beta-trisilicon tetranitride, Sb_N defect, charge -1, spin 1/2, on the N site with 3 Si at a mean 1.74 Å, about Cs symmetry, nucleus: N with 3 Si at 1.76 to 1.77 Å, 2.36 Å from the atom with the most spin
functional: PBEsol on HSE06 geometries
remark: this charge is never the stable one
isotropic part of the nitrogen-14 hyperfine tensor: 3.96 MHz
¹⁴N anisotropic hyperfine constant b (A∥ = a + 2b): 1.42 MHz
¹⁴N nuclear quadrupole coupling constant: -1.37 MHz
spin density integrated over the atom's Voronoi cell: 0.042 electrons